First-principles data

With Boltzmann equation in r2SCAN+rVV10, with Se's mass set to 300, we obtain for NiAs-type MgSe (P63/mmc) (temperature: 300, mass of: Se, mass: 300.0) a r2SCAN Boltzmann-transport lattice thermal conductivity κ<sub>lat</sub> at 300 K, averaged over x, y and z, with the mass of one element artificially changed of 4.75 W m⁻¹ K⁻¹, a phonon thermal conductivity κ<sub>ph</sub> in the highest-κ direction at 300 K, from the Boltzmann equation with r2SCAN and a modified mass for one element of 5.61 W m⁻¹ K⁻¹, a smallest principal component of the lattice thermal conductivity tensor at 300 K from the Boltzmann transport equation with r²SCAN and a modified mass for one element of 4.32 W m⁻¹ K⁻¹, a κ<sub>L</sub>,max/κ<sub>L</sub>,min at 300 K (r²SCAN, BTE, mass of one element modified) of 1.30, a mean phonon thermal conductivity of the isotopically pure crystal at 300 K from the Boltzmann transport equation in r2SCAN, with the mass of one element altered of 5.13 W m⁻¹ K⁻¹ and an average phonon linewidth-to-frequency ratio at 300 K from the r2SCAN Boltzmann transport equation with the mass of one element modified of 3.59 %.
With Boltzmann equation in r2SCAN, with Y's mass set to 164.9, we obtain for Y3ScO6 (R-3) (temperature: 300, mass of: Y, mass: 164.9) a r2SCAN Boltzmann-transport lattice thermal conductivity κ<sub>lat</sub> at 300 K, averaged over x, y and z, with the mass of one element artificially changed of 11.40 W m⁻¹ K⁻¹, a phonon thermal conductivity κ<sub>ph</sub> in the highest-κ direction at 300 K, from the Boltzmann equation with r2SCAN and a modified mass for one element of 11.91 W m⁻¹ K⁻¹, a smallest principal component of the lattice thermal conductivity tensor at 300 K from the Boltzmann transport equation with r²SCAN and a modified mass for one element of 10.38 W m⁻¹ K⁻¹, a κ<sub>L</sub>,max/κ<sub>L</sub>,min at 300 K (r²SCAN, BTE, mass of one element modified) of 1.15, a mean phonon thermal conductivity of the isotopically pure crystal at 300 K from the Boltzmann transport equation in r2SCAN, with the mass of one element altered of 11.40 W m⁻¹ K⁻¹ and an average phonon linewidth-to-frequency ratio at 300 K from the r2SCAN Boltzmann transport equation with the mass of one element modified of 1.50 %.
With Boltzmann equation in r2SCAN, with In's mass set to 65.4, we obtain for CuZn2InSe4 (I-42m) (temperature: 300, grain: 20, mass of: In, mass: 65.4) a r2SCAN Boltzmann-transport lattice thermal conductivity κ<sub>lat</sub> at 300 K, averaged over x, y and z, with the mass of one element artificially changed of 8.38 W m⁻¹ K⁻¹, a phonon thermal conductivity κ<sub>ph</sub> in the highest-κ direction at 300 K, from the Boltzmann equation with r2SCAN and a modified mass for one element of 8.46 W m⁻¹ K⁻¹, a smallest principal component of the lattice thermal conductivity tensor at 300 K from the Boltzmann transport equation with r²SCAN and a modified mass for one element of 8.34 W m⁻¹ K⁻¹, a κ<sub>L</sub>,max/κ<sub>L</sub>,min at 300 K (r²SCAN, BTE, mass of one element modified) of 1.01, a mean phonon thermal conductivity of the isotopically pure crystal at 300 K from the Boltzmann transport equation in r2SCAN, with the mass of one element altered of 8.52 W m⁻¹ K⁻¹ and an average phonon linewidth-to-frequency ratio at 300 K from the r2SCAN Boltzmann transport equation with the mass of one element modified of 1.59 %.
Calculations on triclinic YWN<sub>2</sub> (P-1) (temperature: 300, mass of: W, mass: 40.0) with Boltzmann equation in r2SCAN, with W's mass set to 40 yield a r2SCAN Boltzmann-transport lattice thermal conductivity κ<sub>lat</sub> at 300 K, averaged over x, y and z, with the mass of one element artificially changed of 16.46 W m⁻¹ K⁻¹, a phonon thermal conductivity κ<sub>ph</sub> in the highest-κ direction at 300 K, from the Boltzmann equation with r2SCAN and a modified mass for one element of 19.58 W m⁻¹ K⁻¹, a smallest principal component of the lattice thermal conductivity tensor at 300 K from the Boltzmann transport equation with r²SCAN and a modified mass for one element of 13.39 W m⁻¹ K⁻¹, a κ<sub>L</sub>,max/κ<sub>L</sub>,min at 300 K (r²SCAN, BTE, mass of one element modified) of 1.46, a mean phonon thermal conductivity of the isotopically pure crystal at 300 K from the Boltzmann transport equation in r2SCAN, with the mass of one element altered of 16.49 W m⁻¹ K⁻¹ and an average phonon linewidth-to-frequency ratio at 300 K from the r2SCAN Boltzmann transport equation with the mass of one element modified of 0.80 %.